With EV93, we obtain for rhombohedral KNaHg2Br6 (R-3) a conduction-band effective mass of 0.58 m_0.